{"formula": "Ni2SbO3", "sg": "P-1", "xc": "HSE06", "theoretical direct band gap [eV]": 1.64, "theoretical band gap including spin-orbit coupling [eV]": 1.63}